| Compound | Space group | Case | Theory | Remark | Result |
|---|---|---|---|---|---|
| Ag₃Sn | Pmmn | D0a with b < c < a, tensile loading in the [001] direction, remaining five stress components at zero | r²SCAN | this method missed its lab check; in r2SCAN an instability sets in before the peak | tensile σ_ideal (first true-stress peak) 4.90 GPa; ratio of theoretical strength to Young's modulus (σth/E) 0.075 |
| CdS | F4̄3m | under [111] uniaxial tensile stress | HSE06 on r²SCAN geometries | the same calculation in r2SCAN missed its lab check | estimated ideal tensile strength σ_ideal at the r2SCAN peak-stress strain 9.98 GPa |